First-principles data

1. CoNi2Si6(100) (#139), 5.7 Å thick film: PW91 density of states N(E) averaged over approximately EF ± 0.2 eV 0.501 states/eV per atom
2. CrB-type NbB (Cmcm), (001) surface, 7.9 Å film: vdW-DF-C09 (remark: doubtful) density of states N(E) averaged over approximately EF ± 0.2 eV 0.287 states/eV per atom
3. SnSi2CGe2 (Cm): DFT-r2SCAN density of states N(E) averaged over approximately EF ± 0.2 eV 0.142 states/eV per atom
4. hcp Cd: DFT-PBEsol (remark: doubtful) density of states N(E) averaged over approximately EF ± 0.2 eV 0.213 states/eV per atom
5. AlB2-type B2Zr: WC density of states N(E) averaged over approximately EF ± 0.2 eV 0.100 states/eV per atom
6. C2SiW(11-20) (#160), 4.7 Å thick film: DFT-PBEsol density of states N(E) averaged over approximately EF ± 0.2 eV 0.449 states/eV per atom
7. CoNi3(0001) (#194), 8.0 Å thick film: DFT-PBEsol density of states N(E) averaged over approximately EF ± 0.2 eV 1.413 states/eV per atom, spin polarization near EF -76.89 %, largest on-site spin moment 1.814 μB
8. NTa, (11-20) slab, thickness ≈ 7 Å: DFT-PBEsol density of states N(E) averaged over approximately EF ± 0.2 eV 0.539 states/eV per atom
9. FeNi(11-20) (#187), 8.6 Å thick film: DFT-PBE density of states N(E) averaged over approximately EF ± 0.2 eV 0.957 states/eV per atom, spin polarization near EF -58.78 %, largest on-site spin moment 3.055 μB
10. NZr (#194): PW91 density of states N(E) averaged over approximately EF ± 0.2 eV 0.254 states/eV per atom
11. WMo (Cmmm): DFT-PBE density of states N(E) averaged over approximately EF ± 0.2 eV 0.536 states/eV per atom
12. FeCoPd2 (Pmmm), (110) surface, 4.4 Å film: DFT-r2SCAN density of states N(E) averaged over approximately EF ± 0.2 eV 0.524 states/eV per atom, spin polarization near EF -40.19 %, largest on-site spin moment 3.367 μB